First-principles data

ZrCoNi in Cmcm, no. 63 by HISS => elastic Debye temperature 381.3 K
CsWSO6 in P312 by LDA (remark: doubtful: it includes the strain energy of another functional's geometry) => energy of formation -1.9 eV/atom
IGZO in R3m, no. 160 by LDA => volume 11 Å³/atom
Sc₂Pd₃Ag in P4mm, no. 99 by SevenNet-0 (machine-learned potential) => shear modulus (Hill average) 21.79 GPa, Young's modulus (Hill average) 61.63 GPa, elastic constant C11 134.7 GPa, elastic constant C12 124.9 GPa, elastic constant C13 98.00 GPa, elastic constant C33 164.1 GPa